According to HSE06 + transition-state theory with r2SCAN prefactors, O_i defect in amorphous In-Ga-Zn oxide, cation ratio In:Ga:Zn = 1:4:1 (avg. over sites) (remark: a learned potential made the glass; not checked against measurements; it may sooner change its charge at most sites; a lower hop is often missed) has a log10 of the lowest-barrier hop rate per second, charge 0, O-O bond passing to another pair of O, at 100 °C of -5.8, a log10 of the lowest-barrier hop rate per second, charge 0, O-O bond passing to another pair of O, at 250 °C of -0.4 and a log10 of the lowest-barrier hop rate per second, charge 0, O-O bond passing to another pair of O, at 400 °C of 2.6.
According to HISS + transition-state theory with r2SCAN prefactors, interstitial Cl in amorphous InGaZnO4 of low density (5.53 g/cm³) (mean over sites) (remark: a learned potential made the glass; not checked against measurements; a lower hop is often missed; one hop doesn't show how mobile it is) has a decimal logarithm of the per-second rate for Cl hopping to another site over the lowest barrier, charge -1, at 100 °C of -1.2, a decimal logarithm of the per-second rate for Cl hopping to another site over the lowest barrier, charge -1, at 250 °C of 3.0 and a decimal logarithm of the per-second rate for Cl hopping to another site over the lowest barrier, charge -1, at 400 °C of 5.3.
According to DD-PBE0 + transition-state theory with r2SCAN prefactors, substitutional Cl at the O site in a-InGaZnO with In:Ga:Zn = 1:1:4 (avg. over sites) (remark: a learned potential made the glass; not checked against measurements; a lower hop is often missed; one hop doesn't show how mobile it is) has a decimal logarithm of the per-second rate for Cl hopping to another site over the lowest barrier, charge +1, at 100 °C of -5.2, a decimal logarithm of the per-second rate for Cl hopping to another site over the lowest barrier, charge +1, at 250 °C of -0.1 and a decimal logarithm of the per-second rate for Cl hopping to another site over the lowest barrier, charge +1, at 400 °C of 2.8.
According to HSE06 (relaxed in HSE06) + transition-state theory with r2SCAN prefactors, interstitial O2 in amorphous Ga-Zn-O (Ga:Zn = 1:5) (mean over near-void sites) (remark: a learned potential made the glass; not checked against measurements; it may sooner change its charge at most sites; a lower hop is often missed; one hop doesn't show how mobile it is) has a log10(Γ/s⁻¹) for O2 site-to-site hopping via the lowest barrier, q = 0, T = 100 °C of -10.3, a log10(Γ/s⁻¹) for O2 site-to-site hopping via the lowest barrier, q = 0, T = 250 °C of -3.7 and a log10(Γ/s⁻¹) for O2 site-to-site hopping via the lowest barrier, q = 0, T = 400 °C of -0.1.
At the DD-PBE0 + transition-state theory with r2SCAN prefactors level, a-In-Ga-O (In:Ga = 1:1) containing an Cl_i defect (avg. over sites) (remark: a learned potential made the glass; not checked against measurements; a lower hop is often missed; one hop doesn't show how mobile it is) shows a decimal logarithm of the per-second rate for Cl hopping to another site over the lowest barrier, charge -1, at 100 °C of -5.8, a decimal logarithm of the per-second rate for Cl hopping to another site over the lowest barrier, charge -1, at 250 °C of -0.4 and a decimal logarithm of the per-second rate for Cl hopping to another site over the lowest barrier, charge -1, at 400 °C of 2.6.
At the HSE06 + transition-state theory with r2SCAN prefactors level, F_i defect in amorphous In-Ga-Zn oxide, cation ratio In:Ga:Zn = 5:1:3 (avg. over sites) (remark: a learned potential made the glass; not checked against measurements; a lower hop is often missed; one hop doesn't show how mobile it is) shows a decimal logarithm of the per-second rate for F hopping to another site over the lowest barrier, charge -1, at 100 °C of 0.2, a decimal logarithm of the per-second rate for F hopping to another site over the lowest barrier, charge -1, at 250 °C of 3.9 and a decimal logarithm of the per-second rate for F hopping to another site over the lowest barrier, charge -1, at 400 °C of 5.9.
According to DD-PBE0 + transition-state theory with r2SCAN prefactors, V_O in amorphous In-Ga-Zn-O (In:Ga:Zn = 2:1:3 at. ratio) (avg. over sites) (remark: a learned potential made the glass; not checked against measurements; leaves out hops that are too fast for the theory, which lowers the mean) has a log10(k/s⁻¹) for the lowest-barrier vacancy jump at 400 °C, q = +2 of 8.1.
According to HSE06 (relaxed in HSE06) + transition-state theory with r2SCAN prefactors, an interstitial N2 molecule in amorphous In-Ga-Zn oxide (In:Ga:Zn = 1:1:2) (mean over sites beside voids) (remark: a learned potential made the glass; not checked against measurements; a lower hop is often missed; one hop doesn't show how mobile it is) has a log10(Γ/s⁻¹) for N2 site-to-site hopping via the lowest barrier, q = 0, T = 100 °C of -13.9, a log10(Γ/s⁻¹) for N2 site-to-site hopping via the lowest barrier, q = 0, T = 250 °C of -6.3 and a log10(Γ/s⁻¹) for N2 site-to-site hopping via the lowest barrier, q = 0, T = 400 °C of -2.0.
At the HISS + transition-state theory with r2SCAN prefactors level, a-In-Ga-O (In:Ga = 1:5) containing an H_i defect (avg. over sites) (remark: a learned potential made the glass; not checked against measurements; leaves out hops that are too fast for the theory, which lowers the mean) shows an order of magnitude (log10) of the per-second rate at which the proton moves to another O by its lowest-barrier hop at 100 °C, charge state +1 of 2.3.
At the DD-PBE0 + transition-state theory with r2SCAN prefactors level, an O vacancy in amorphous In-Al-Zn oxide (In:Al:Zn = 3:1:2) (mean over sites) (remark: a learned potential made the glass; not checked against measurements) shows a log10(k/s⁻¹) for the lowest-barrier vacancy jump at 100 °C, q = +2 of 4.3 and a log10(k/s⁻¹) for the lowest-barrier vacancy jump at 250 °C, q = +2 of 6.8.
According to HISS + transition-state theory with r2SCAN prefactors, H_i defect in amorphous In-Sn-Zn oxide, cation ratio In:Sn:Zn = 4:1:1 (avg. over sites) (remark: a learned potential made the glass; not checked against measurements; in r2SCAN it would probably ionise first at some sites; a larger cell would probably lower r2SCAN's barrier at some sites) has a log₁₀ Γ (Γ in s⁻¹), minimum-barrier H hop between metal sites, charge -1, T = 100 °C of 2.3, a log₁₀ Γ (Γ in s⁻¹), minimum-barrier H hop between metal sites, charge -1, T = 250 °C of 5.4 and a log₁₀ Γ (Γ in s⁻¹), minimum-barrier H hop between metal sites, charge -1, T = 400 °C of 7.2.
At the r2SCAN + transition-state theory level, V_O defect in amorphous In-Ti oxide, In/Ti = 5/1 (avg. over sites) (remark: a learned potential made the glass; not checked against measurements) shows a log10(k/s⁻¹) for the lowest-barrier vacancy jump at 100 °C, q = +2 of 5.5 and a log10(k/s⁻¹) for the lowest-barrier vacancy jump at 250 °C, q = +2 of 7.6.
At the DD-PBE0 + transition-state theory with r2SCAN prefactors level, a-In-Si-O (In:Si = 14:1) containing an H_i defect (avg. over sites) (remark: a learned potential made the glass; not checked against measurements; in r2SCAN it would probably ionise first at some sites) shows a log₁₀ Γ (Γ in s⁻¹), minimum-barrier H hop between metal sites, charge -1, T = 100 °C of 2.1, a log₁₀ Γ (Γ in s⁻¹), minimum-barrier H hop between metal sites, charge -1, T = 250 °C of 5.3 and a log₁₀ Γ (Γ in s⁻¹), minimum-barrier H hop between metal sites, charge -1, T = 400 °C of 7.1.
At the r2SCAN + transition-state theory level, a-In-Ga-O (In:Ga = 1:2) containing an H_i defect (avg. over sites) (remark: a learned potential made the glass; not checked against measurements; leaves out hops that are too fast for the theory, which lowers the mean) shows an order of magnitude (log10) of the per-second rate at which the proton moves to another O by its lowest-barrier hop at 250 °C, charge state +1 of 6.3 and an order of magnitude (log10) of the per-second rate at which the proton moves to another O by its lowest-barrier hop at 400 °C, charge state +1 of 7.8.
According to r2SCAN + transition-state theory, a-In-Ge-O (In:Ge = 5:1) containing an H_i defect (avg. over sites) (remark: a learned potential made the glass; not checked against measurements; only 5 of 18 sites gave a value; in r2SCAN it would probably ionise first at some sites) has a log10 of the rate in Hz at 100 °C for the lowest-barrier hop that takes H off a metal and into a hydroxyl, charge -1 of 5.4, a log10 of the rate in Hz at 250 °C for the lowest-barrier hop that takes H off a metal and into a hydroxyl, charge -1 of 7.5 and a log10 of the rate in Hz at 400 °C for the lowest-barrier hop that takes H off a metal and into a hydroxyl, charge -1 of 8.6.
According to HISS + transition-state theory with r2SCAN prefactors, a-Ga-Zn-O (Ga:Zn = 1:2) containing an O_i defect (avg. over sites) (remark: a learned potential made the glass; not checked against measurements; it may sooner change its charge at most sites; a lower hop is often missed) has a log10 of the lowest-barrier hop rate per second, charge 0, O-O bond passing to another pair of O, at 100 °C of -11.7, a log10 of the lowest-barrier hop rate per second, charge 0, O-O bond passing to another pair of O, at 250 °C of -4.6 and a log10 of the lowest-barrier hop rate per second, charge 0, O-O bond passing to another pair of O, at 400 °C of -0.6.
According to r2SCAN + transition-state theory, H_i defect in amorphous In-Ga-Sn oxide, cation ratio In:Ga:Sn = 4:1:1 (avg. over sites) (remark: a learned potential made the glass; not checked against measurements; in r2SCAN it would probably ionise first at most sites) has a log₁₀ Γ (Γ in s⁻¹), minimum-barrier H hop between metal sites, charge -1, T = 100 °C of 3.0, a log₁₀ Γ (Γ in s⁻¹), minimum-barrier H hop between metal sites, charge -1, T = 250 °C of 5.9 and a log₁₀ Γ (Γ in s⁻¹), minimum-barrier H hop between metal sites, charge -1, T = 400 °C of 7.5.
According to HISS + transition-state theory with r2SCAN prefactors, interstitial H in amorphous In-Hf oxide (In:Hf = 5:1) (mean over sites) (remark: a learned potential made the glass; not checked against measurements; in r2SCAN it would probably ionise first at some sites) has a log₁₀ Γ (Γ in s⁻¹), minimum-barrier H hop between metal sites, charge -1, T = 100 °C of 0.7, a log₁₀ Γ (Γ in s⁻¹), minimum-barrier H hop between metal sites, charge -1, T = 250 °C of 4.3 and a log₁₀ Γ (Γ in s⁻¹), minimum-barrier H hop between metal sites, charge -1, T = 400 °C of 6.3.
At the HISS + transition-state theory with r2SCAN prefactors level, interstitial F in amorphous In-Zn oxide (In:Zn = 1:1) (mean over sites) (remark: a learned potential made the glass; not checked against measurements; a lower hop is often missed; one hop doesn't show how mobile it is; leaves out hops that are too fast for the theory, which lowers the mean) shows a decimal logarithm of the per-second rate for F hopping to another site over the lowest barrier, charge -1, at 100 °C of -2.1, a decimal logarithm of the per-second rate for F hopping to another site over the lowest barrier, charge -1, at 250 °C of 2.1 and a decimal logarithm of the per-second rate for F hopping to another site over the lowest barrier, charge -1, at 400 °C of 4.4.
At the DD-PBE0 + transition-state theory with r2SCAN prefactors level, V_O defect in amorphous In-Zn oxide, In/Zn = 2/1 (avg. over sites) (remark: a learned potential made the glass; not checked against measurements; only 7 of 32 sites gave a value; in r2SCAN it would probably ionise first at most sites; a larger cell would probably lower r2SCAN's barrier at most sites) shows a log10(k/s⁻¹) for the lowest-barrier vacancy jump at 250 °C, q = 0 of -0.1.